According to WC, a (010)-oriented PtNiSi2 surface (No. 31) (10.8 Å film) has a work function of 4.8 eV.
According to GGA-PBEsol, a (100)-oriented orthorhombic nickel monosilicide surface (No. 62) (15.3 Å film) has a mean nearest-neighbour distance of 2.262 angstrom, a slab thickness d between the centres of the outermost atoms of 14.38 angstrom and a minimum distance between any two atoms of 2.220 angstrom.